Simulation summary

| Formula | Theory | Work of separation [J/m²] | Shortest distance across [Å] | Contact potential [eV] |
|---|---|---|---|---|
| cubic TaC(100)/cubic Pt(111) interface, coincidence cell 3 | r²SCAN+rVV10 | 3.29 | 2.12 | -2.18 |